DFT results

Compound	Symmetry	System	Method	Remark	Result
AlN	-	complex formed by a substitutional B impurity at the Al site and a substitutional Ge impurity at the Al site, charge 0, spin 1/2, about C1 symmetry, nucleus: Al with 4 N at 1.88 to 1.90 Å, 6.12 Å from the atom with the most spin	HSE06	this charge is never the stable one; rough, as it's sensitive to the k-mesh; the isotropic part lacks core polarization	²⁷Al isotropic hyperfine coupling constant 37.8 MHz; ²⁷Al anisotropic hyperfine constant b (A∥ = a + 2b) 1.12 MHz
amorphous InGaZnO_x (In/Ga/Zn molar ratio 3/2/1)	-	Ga atom (bonded to 5 O; 3.10 Å from the defect) at an O vacancy holding two H (charge 0; as two H on metals; the missing O was bonded to 1 In, 1 Ga and 1 Zn; nearest metals Ga at 1.8 Å, Zn at 1.9 Å, In at 2.2 Å, Ga at 3.2 Å and Ga at 3.5 Å)	r²SCAN	such values missed their lab check; a learned potential made the glass; the sign means little, as η is near 1	⁷¹Ga NMR quadrupolar coupling parameter C_Q 24.6 MHz; quadrupolar asymmetry parameter ηQ 0.93
Hf(CH3)(ads) → Hf(CH2)(ads) + H(ads) on HfSi(210) (Si termination, b < c < a setting)	-	-	r2SCAN+rVV10//rev-vdW-DF2	the same calculation in rev-vdW-DF2 missed its lab check	energy barrier for the surface reaction from the adsorbed initial state 1.10 eV
HfZrO4	Pc	S on O's site, polar orthorhombic phase, Hf and Zr in alternate (001) planes, charge +1, spin 1/2, on the O site with 2 Hf and 1 Zr at a mean 2.11 Å, about C1 symmetry, nucleus: Zr with 6 O at 2.03 to 2.35 Å and 1 S at 2.50 Å, 2.5 Å from the atom with the most spin	HSE06	this charge is never the stable one; the isotropic part lacks core polarization	⁹¹Zr dipolar hyperfine term T (A∥ = a_iso + 2T) 0.20 MHz